Calculations on Zr2Mn2Co2SnPb [P-4m2] (1 + 1 superlattice) with PBEsol+SOC (remark: not the ground state; doubtful: the cells may be in different spin or electronic states, so their differences needn't come from the stated change) yield a net spin moment of 1.0 μB per atom.